Simulation summary

Crystal; Symmetry; Case; Functional; Remark; Energy of the overall reaction per atom removed [eV]
ZnF2(110) surface; -; reaction Zn* + 2 F* + 2 HNMe2(g) → Zn vacancy + Zn(NMe2)2(g) + 2 HF(g) at a top Zn atom (originally bonded to 5 F), 1.65 nm² slab cell; rev-vdW-DF2//r2SCAN+rVV10; r2SCAN+rVV10 missed its lab check on which materials etch; 4.24
beta-ZrF4 (100); -; reaction Zr* + 4 F* + 2 NH3(g) → Zr vacancy + ZrF4(NH3)2(g) at a top Zr atom (originally bonded to 6 F), 1.54 nm² slab cell; HSE06-D3(BJ)//r2SCAN+rVV10; not checked against measurements; 1.31
fluorinated α-phase Al2O3(0001) with 10.2 F per square nanometre; -; reaction Al* + 3 F* + 2 CH4(g) → Al vacancy + AlF(CH3)2(g) + 2 HF(g) at a top Al atom (originally bonded to 3 F and 3 O), rebuilt surface geometry, in-plane cell area 1.37 nm²; r2SCAN+rVV10; "this method missed its lab check on which materials etch; the starting site has a lower form; the surface has many rebuilt forms, and lower ones may exist"; 8.53
α-AlF3(01-12) with one added AlF3 unit; -; reaction Al* + 3 F* + Ga(NMe2)3(g) → AlF2(NMe2)(g) + GaF(NMe2)2(g) at the added Al atom (originally bonded to 5 F), 1.92 nm² cell; HSE06-D3(BJ)//r2SCAN+rVV10; r2SCAN+rVV10 missed its lab check on which materials etch; 3.34
fluorinated bixbyite In2O3(111), with 3.4 F per nm²; -; reaction In* + 3 F* + 2 PMe3(g) → In vacancy + InF3(PMe3)2(g) at a top In atom (originally bonded to 3 O and 3 F), 1.78 nm² cell; rev-vdW-DF2//r2SCAN+rVV10; not checked against measurements; 3.00
fluorinated (-111) surface of monoclinic ZrO2 with 18.0 F atoms per nm²; -; reaction Zr* + 4 F* + 3 HI(g) → Zr vacancy + ZrFI3(g) + 3 HF(g) at a top Zr atom (originally bonded to already come out onto the surface, 6.4 Å from its site, and has 6 F), rebuilt surface geometry, in-plane cell area 1.33 nm²; r2SCAN+rVV10; "this method missed its lab check on which materials etch; the surface has many rebuilt forms, and lower ones may exist; the surface is metastable, as it has a lower form"; 3.41
non-crystalline HfO2 with 6.7 F atoms per square nanometre; -; reaction Hf* + 4 F* + 4 Hacac(g) → Hf vacancy + Hf(acac)4(g) + 4 HF(g) at a top Hf atom (originally bonded to 5 F and 1 O), 1.19 nm² slab cell; ωB97M-V//r2SCAN+rVV10; "r2SCAN+rVV10 missed its lab check on which materials etch; one patch of a glass that a learned potential made; the surface is metastable, as it has a lower form"; 4.05
bulk solid phase of CoCl2; R-3m; etch reaction CoCl2(s) + NMe3(g) → CoCl2(NMe3)(g); rev-vdW-DF2//r2SCAN+rVV10; only r2SCAN+rVV10 has a lab check's verdict; 0.59
fivefold-coordinated site on ScF3(100); -; reaction Sc* + 3 F* + NH3(g) → Sc vacancy + ScF3(NH3)(g) at a top Sc atom (originally bonded to 5 F), 1.62 nm² slab cell; r2SCAN+rVV10; "not checked against measurements; the vacancy's form may be peculiar to r2SCAN+rVV10"; 3.90
β-ZrF4(-111); -; reaction Zr* + 4 F* + TMEDA(g) → Zr vacancy + ZrF4(TMEDA)(g) (TMEDA = tetramethylethylenediamine) at a top Zr atom (originally bonded to 6 F), 1.80 nm² cell; r2SCAN+rVV10; not checked against measurements; 0.70
bulk solid phase of InF3; R-3c; etch reaction InF3(s) + 2 H2(g) → InH2F(g) + 2 HF(g); RPBE//r2SCAN+rVV10; only r2SCAN+rVV10 has a lab check's verdict; 2.41
fluorine-passivated β-Ga2O3(010) with 11.6 fluorine atoms per nm²; -; reaction Ga* + 3 F* + Al(CH3)3(g) → Ga vacancy + GaF2(CH3)(g) + AlF(CH3)2(g) at a top Ga atom (originally bonded to 3 F and 2 O), 1.37 nm² slab cell; RPBE//r2SCAN+rVV10; "r2SCAN+rVV10 missed its lab check on which materials etch; the surface is metastable, as it has a lower form"; 0.65
bulk solid phase of MgO; Fm-3m; etch reaction MgO(s) + 2 HCl(g) + TMEDA(g) → MgCl2(TMEDA)(g) + H2O(g) (TMEDA = tetramethylethylenediamine); HSE06-D3(BJ)//r2SCAN+rVV10; only r2SCAN+rVV10 has a lab check's verdict; -0.73
NiCl2(10-14) slab with one more NiCl2 unit; -; reaction Ni* + 2 Cl* + 2 NH3(g) → NiCl2(NH3)2(g) at the added Ni atom (originally bonded to 4 Cl), 1.44 nm² slab cell; rev-vdW-DF2//r2SCAN+rVV10; "not checked against measurements; another spin state is close in energy; its electronic state is in doubt"; -1.55
fivefold-coordinated site on GaF3(01-12); -; reaction Ga* + 3 F* + C2H6(g) → Ga vacancy + GaF2(C2H5)(g) + HF(g) at a top Ga atom (originally bonded to 5 F), 2.01 nm² slab cell; ωB97M-V//r2SCAN+rVV10; r2SCAN+rVV10 missed its lab check on which materials etch; 5.08
bulk LaF3; P-3c1; etch reaction LaF3(s) + 3 CH3OH(g) → La(OCH3)3(g) + 3 HF(g); r2SCAN+rVV10; -; 6.55
bulk solid phase of ZnCl2; Pna21; etch reaction ZnCl2(s) + CO(g) → ZnCl2(CO)(g); HSE06-D3(BJ)//r2SCAN+rVV10; only r2SCAN+rVV10 has a lab check's verdict; 1.43
amorphous HfF4 (a-HfF4); -; reaction Hf* + 4 F* + 4 Sn(acac)2(g) → Hf vacancy + Hf(acac)4(g) + 4 SnF(acac)(g) at a top Hf atom (originally bonded to 6 F), 1.39 nm² slab cell; r2SCAN+rVV10; "this method missed its lab check on which materials etch; one site of one small amorphous model"; 2.04
bulk solid phase of YF3; Pnma; etch reaction YF3(s) + C2H6(g) → YF2(C2H5)(g) + HF(g); RPBE//r2SCAN+rVV10; only r2SCAN+rVV10 has a lab check's verdict; 5.31
bulk solid phase of CdF2; Fm-3m; etch reaction CdF2(s) + Hhfac(g) → CdF(hfac)(g) + HF(g); rev-vdW-DF2//r2SCAN+rVV10; only r2SCAN+rVV10 has a lab check's verdict; 2.23
NiF2(110) surface; -; reaction Ni* + 2 F* + 2 Hacac(g) → Ni vacancy + Ni(acac)2(g) + 2 HF(g) at a top Ni atom (originally bonded to 5 F), 1.20 nm² slab cell; RPBE//r2SCAN+rVV10; "r2SCAN+rVV10 missed its lab check on which materials etch; another spin state is close in energy"; 1.29